Simulation summary

At the r²SCAN+rVV10 level, a-Ge–Se–S (28 at.% Ge, 37 at.% Se and 35 at.% S) (remark: a learned potential made the glass; its conductivities tend to be high) shows a Cahill-Pohl minimum thermal conductivity at 300 K of 0.27 W/(m K), a Cahill-Pohl minimum thermal conductivity at high temperature of 0.28 W/(m K), a longitudinal speed of sound of 2.30 km/s and a transverse speed of sound of 1.25 km/s. According to r²SCAN+rVV10, a-Si–As–Se (16 at.% Si, 22 at.% As and 62 at.% Se) (remark: a learned potential made the glass) has a density of 3.825 g/cm³, a Young's modulus of 13.454 GPa, a mean coordination of 2.543, a mean bond length of 2.359 Å and a formation energy of -0.223 eV/atom.